First-principles data

rev-vdW-DF2 predicts that O3 adsorbed on the (0001) surface of ruthenium precovered with 1.3 dmpd per nm² (1.59 nm² cell, dmpd: 2,4-dimethylpentadienyl) (remark: includes a transfer of charge that depends on the cell, and is probably overstated; an adsorbed state may be short-lived; only a state on top of the layer, and a chemisorbed one may have been missed; it may split as it lands) has a longest oxygen-oxygen bond length in the adsorbate of 1.33 angstrom.